Calculated properties

We ran DFT (r2SCAN) on MnPd3 (I4/mmm) and found that its formation energy per atom is -0.4 eV per atom.
When WTe3O9 (P31c) is calculated with r2SCAN+rVV10, the formation energy per atom is -1.5 eV per atom.
When CsInO2 (I-42d) is calculated with r2SCAN+rVV10, the formation energy per atom is -1.7 eV per atom.
When Cu5S2Cl3 (C2) is calculated with DFT (PBEsol), the formation energy per atom is -0.4 eV per atom.
We ran r2SCAN+rVV10 on Li2MgGe2Te4 (R-3m) and found that its formation energy per atom is -0.6 eV per atom.
We ran DFT (r2SCAN) on BaLaGe6 (P-6m2) and found that its formation energy per atom is -0.4 eV per atom.
When TaWPS (Pmm2) is calculated with DFT (r2SCAN), the formation energy per atom is -0.6 eV per atom.
We ran hybrid DFT (HSE06) on WO2 (I4/m) and found that its formation energy per atom is -1.7 eV per atom. Experimentally, WO2 (P21/c) has a formation enthalpy of -570 kJ/mol (298 K).